Within r2SCAN+U, SrFe(SeO4)2 (space group P-1) is found to have an electron effective mass of 0.51 m₀.
Within r²SCAN, As2 H2 K1 O8 Sc1 (space group C2/c, #15) is found to have an electron effective mass of 0.60 m₀.
Within r2SCAN+rVV10, Li2 Rb2 Se4 Zr1 (space group C2/m, #12) is found to have an electron effective mass of 0.58 m₀.
Bi4 Ho1 Pa1 Sr2 (space group P2/m, #10) was studied in r2SCAN+rVV10, where its electron effective mass equals 2.90 m₀.
Within r2SCAN+rVV10, Ag1 La1 P2 Se6 (space group P-31c, #163) is found to have an electron effective mass of 1.00 m₀.
As2 O2 Sr2 Zn3 (space group I4/mmm, #139) was studied in r²SCAN, where its electron effective mass equals 0.25 m₀.
Cs3 Er2 I9 (space group P63/mmc, #194) was studied in r2SCAN+rVV10, where its electron effective mass equals 0.83 m₀.
Within r²SCAN, F6 Ho1 Na1 Rb2 (space group I4/m, #87) is found to have an electron effective mass of 0.51 m₀.